* Al3In2BN6 (space group P1): revPBE+D3(BJ) (remark: doubtful: it includes the strain energy of another functional's geometry) energy of mixing from AlInN2 and AlBN2 in the Cm structure 33.83 meV/atom